r2SCAN gives orthorhombic Zr₂AlSi₂(100) surface in Immm, orthorhombic (d_slab = 3.9 Å) a ⟨d_NN⟩ of 2.577 angstrom, a film thickness measured between the outermost atomic centers of 2.688 angstrom and a min. internuclear distance of 2.458 angstrom.

r2SCAN gives the (010) surface of In4Sn5 in C2/m (9.6 Å film) a ⟨d_NN⟩ of 3.134 angstrom, a film thickness measured between the outermost atomic centers of 7.469 angstrom and a min. internuclear distance of 3.073 angstrom.